We ran DFT-HSE06 on the Si-Si pair (Si_{B}–Si_{B}) in BN (F4̄3m) (charge +1, spin 1/2, about C2v symmetry, nucleus: N with 2 B at 1.52 Å and 2 Si at 1.71 Å, 1.71 Å from the atom with the most spin) and found that its net p spin on the atom (in its PAW sphere) is 0.046 electrons. We ran DFT-HSE06 on a Ni-on-Mg substitution (Ni_{Mg}) in magnesium oxide MgO (charge +1, spin 1/2, about D4h symmetry, nucleus: O with 5 Mg at 2.09 to 2.11 Å and 1 Ni at 2.13 Å, 2.13 Å from the atom with the most spin, mean of 2 alike) and found that its net p spin on the atom (in its PAW sphere) is 0.074 electrons. When the Si-N pair (Si_{Hf}–N_{O}) in HfSiO₄ (I4₁/amd) (charge -2, spin 1/2, about C1 symmetry, nucleus: O with 2 Si at 1.64 to 1.77 Å and 1 Hf at 2.31 Å, 1.77 Å from the atom with the most spin) is calculated with DFT-HSE06, the net p spin on the atom (in its PAW sphere) is 0.033 electrons. We ran DFT-HSE06 on the Al-Al pair (Al_{Si}–Al_{Si}) in sinoite (Si₂N₂O) (charge -1, spin 1/2, about C1 symmetry, nucleus: N with 1 Si at 1.73 Å and 2 Al at 1.87 to 1.88 Å, with the most spin) and found that its net p spin on the atom (in its PAW sphere) is 0.525 electrons. When the Ge-C pair (Ge_{Al}–C_{N}) in aluminum nitride AlN (charge +1, spin 1/2, about Cs symmetry, nucleus: N with 4 Al at 1.88 to 1.93 Å, 3.09 Å from the atom with the most spin) is calculated with DFT-HSE06, the net p spin on the atom (in its PAW sphere) is 0.044 electrons. When the H-Sc pair (Hᵢ–Sc_{Zr}) in monoclinic ZrO₂ (P2₁/c) (charge +1, spin 1/2, about C1 symmetry, nucleus: O with 1 H at 1.85 Å, 2 Zr at 2.07 to 2.20 Å and 1 Sc at 2.11 Å, 2.68 Å from the atom with the most spin) is calculated with DFT-HSE06 (remark: a lower, rearranged state exists), the net p spin on the atom (in its PAW sphere) is 0.067 electrons. When the Sn-Si pair (Sn_{Hf}–Si_{Hf}) in monoclinic HfO₂ (P2₁/c) (charge -1, spin 1/2, about C1 symmetry, nucleus: O with 1 Si at 1.67 Å and 2 Hf at 2.35 to 2.45 Å, 2.86 Å from the atom with the most spin) is calculated with DFT-HSE06 (remark: this charge is never the stable one), the net p spin on the atom (in its PAW sphere) is 0.021 electrons. When the P-Be pair (P_{Si}–Be_{Si}) in 4H-SiC (4H polytype, charge 0, spin 1/2, on the hexagonal site of Si and the quasi-cubic site of Si, about C1 symmetry, nucleus: Be with 3 C at 1.81 to 1.87 Å, part of the defect, 2.28 Å from the atom with the most spin) is calculated with DFT-HSE06, the net p spin on the atom (in its PAW sphere) is 0.021 electrons.